Calculated properties

Formula & Space group & Functional & Result \\
\hline
Ba3TiWO8 & R3m & HSE06 & calculated direct band gap 4.98 eV \\
LiAu2I3 & C2/m & r²SCAN+rVV10 & calculated direct band gap 2.46 eV \\
Rb$_2$AgBr$_3$ & Pnma & HSEsol & calculated direct band gap 3.89 eV; ρ 4.22 g/cm³; energy relative to competing phases -21 meV/atom \\
NaLiZnSi & F-43m & r2SCAN & calculated direct band gap 1.02 eV \\
HgBO$_2$ & Cmce & r²SCAN+rVV10 & calculated direct band gap 2.99 eV \\
SrFeH$_8$ & P4/nmm & HSE06 & calculated direct band gap 3.89 eV \\
B$_3$Se$_4$S & P2$_1$/c & HSE06 & calculated direct band gap 2.62 eV \\
Li$_2$BeGeO$_4$ & Pc & HSE06 & calculated direct band gap 6.60 eV \\